Calculated properties

Task: estimate the HSE06 result for Sb substituting for Te (site 2 of 3) in a sheet of Hf2TaS3Te3 (1 in 9).
Answer: density of states within about 0.4 eV of the Fermi level 0.295 states/eV per atom

Task: estimate the PBEsol result for Laᵢ⁰ in CaLaNi₄Ge₂ (P-6m2) (32 atoms per supercell).
Answer: density of states within about 0.4 eV of the Fermi level 0.700 states/eV per atom

Q: What does r²SCAN give for Zr₂RuPtGe₂ (Pmc2₁)?
A: The density of states within about 0.4 eV of the Fermi level is 0.557 states/eV per atom and the energy of mixing from ZrRuGe and ZrPtGe in the Pnma structure is 6.565 meV/atom.

Task: estimate the rMS-RPBEl result for Ba₄Se₂IBr (P2/m).
Answer: density of states within about 0.4 eV of the Fermi level 0.450 states/eV per atom

Task: estimate the r²SCAN result for YHf₂Rh₃ (P4/mmm).
Answer: density of states within about 0.4 eV of the Fermi level 0.660 states/eV per atom

Q: What does HSE06 give for Ag_Au (7-fold site) in Au₄Sn₂Sb (P2₁/m) (on 1 of 16 sublattice sites)?
A: The density of states within about 0.4 eV of the Fermi level is 0.363 states/eV per atom.

Task: estimate the vdW-DF-cx result for MgAu₆ (P4/mmm).
Answer: density of states within about 0.4 eV of the Fermi level 0.273 states/eV per atom

Q: What does mBEEF give for NbW2MoSe8 (Cm)?
A: The density of states within about 0.4 eV of the Fermi level is 0.276 states/eV per atom.

Q: What does PBEsol give for V_Au⁰ (11-fold site) in Au₇Ag₂In₂ (C2/m) (33 atoms per supercell)?
A: The density of states within about 0.4 eV of the Fermi level is 0.318 states/eV per atom.

Task: estimate the r2SCAN+rVV10 result for V_Sc⁰ in Sc₃Ru₃Ge₂Si (P-62m) (27 atoms per supercell).
Answer: density of states within about 0.4 eV of the Fermi level 0.425 states/eV per atom

Task: estimate the r²SCAN result for B_Se (3-fold site) in LaRh₆Se₈ (R-3) (on 1 of 16 sublattice sites).
Answer: density of states within about 0.4 eV of the Fermi level 0.442 states/eV per atom

Task: estimate the HSE12 result for Si_V (12-fold site) in V₅Se₄ (I4/m) (20% Si-doped).
Answer: density of states within about 0.4 eV of the Fermi level 0.309 states/eV per atom

Q: What does r2SCAN+rVV10 give for Cu_Ni (site 2 of 3) in Sr₂Ni₄Ga₃Sn (C222) (on 1 of 12 sublattice sites)?
A: The density of states within about 0.4 eV of the Fermi level is 0.550 states/eV per atom.

Q: What does r²SCAN give for V_Ge⁰ (5-fold site) in Sr₂Pd₄Ge₃Si (P-4m2) (30 atoms per supercell)?
A: The density of states within about 0.4 eV of the Fermi level is 0.423 states/eV per atom.

Task: estimate the r2SCAN+D3(BJ)-ATM+SOC result for Ta₅Ti₃C₈ (C222).
Answer: density of states within about 0.4 eV of the Fermi level 0.289 states/eV per atom

Q: What does HSE06 give for Krᵢ⁰ in IrAl₅ (I4/mcm) (24 atoms per supercell)?
A: The density of states within about 0.4 eV of the Fermi level is 0.202 states/eV per atom.

Task: estimate the HSE06 result for O_C in Mn₃GeC (I4/mcm) (on 1 of 8 sublattice sites) (remark: doubtful: the result may owe much to the strain of another method's geometry).
Answer: density of states within about 0.4 eV of the Fermi level 0.301 states/eV per atom, spin polarisation near the Fermi level -8.91 %, net spin moment of the cell 64.07 μB and largest spin moment on one atom 3.300 μB

Task: estimate the PBEsol result for MoInO₄ (I4₁md).
Answer: density of states within about 0.4 eV of the Fermi level 0.395 states/eV per atom, spin polarisation near the Fermi level 33.88 % and largest spin moment on one atom 0.756 μB

Task: estimate the HSE06 result for Li substituting for Mo (site 1 of 2) in delta-MoN (P63mc) (1 in 16).
Answer: density of states within about 0.4 eV of the Fermi level 0.293 states/eV per atom

Task: estimate the r²SCAN result for a neutral Al vacancy in SrTiPt2Al (I-4m2) (25-atom cell).
Answer: density of states within about 0.4 eV of the Fermi level 0.836 states/eV per atom

Q: What does LDA give for Ru₃Co₅Si₈ (R3)?
A: The density of states within about 0.4 eV of the Fermi level is 0.609 states/eV per atom and the largest spin moment on one atom is 0.000 μB.

Q: What does PBEsol give for Ru_Co (13-fold site) in Ti₅Co₄Pd (P4/mmm) (on 1 of 16 sublattice sites)?
A: The density of states within about 0.4 eV of the Fermi level is 1.116 states/eV per atom, the spin polarisation near the Fermi level is 12.63 % and the largest spin moment on one atom is 0.859 μB.

Task: estimate the HSE06 result for La₆GeBi₂Te₃ (C2/m).
Answer: density of states within about 0.4 eV of the Fermi level 0.310 states/eV per atom

Q: What does AM05 give for Al_Ru⁰ (next to 8 Al) in TiRu₃Al₂ (P4/mmm) (24 atoms per supercell)?
A: The density of states within about 0.4 eV of the Fermi level is 0.454 states/eV per atom.